First-principles data

crystal; symmetry; system; functional; remark; result
ordered SnS0.5Se0.5; Pmm2, no. 25; under uniaxial strain of -1.5% in the [010] direction, other dimensions fixed; PBE; without LO-TO splitting; highest zone-center phonon 117 cm⁻¹
ordered Nb0.5Ta0.5; P4/mmm, no. 123; -; PBE; -; "density 12.25 g/cm³; mean distance to the nearest neighbour 2.765 Å; lattice constant a 2.765 Å; lattice constant c 4.855 Å; mean distance from the Nb site to its 12 nearest neighbours 3.000 Å"
Sn3C2Ge; P63mc; -2.25% biaxial strain in the (0001) plane; r²SCAN; -; "lattice constant a 3.699 Å; lattice constant c 19.38 Å; density 6.548 g/cm³; mean distance to the nearest neighbour 2.260 Å; shortest distance from Sn to its first shell of neighbours 2.197 Å; longest distance from Sn to its first shell of neighbours 2.243 Å"
zinc-blende GaSb; F-43m; -2.4% uniaxial strain along [001]; PET-OMAD-S+D3(BJ) (machine-learned potential); -; volume 27.3 Å³ per atom